Simulation summary

CaCuAl6 [P4/mmm]
functional: HSE06
bulk modulus: 72 GPa